DFT results

| formula | system | functional | remark | ΔE_seg for the lowest-energy segregation site, bulk WSi2 substitutional reference (negative = attractive) [eV] |
|---|---|---|---|---|
| Ru replacing W at the (112)[1-10] STGB in C11b WSi2 | 0.82 nm² per solute atom | DFT (r2SCAN) | not checked against measurements | -0.47 |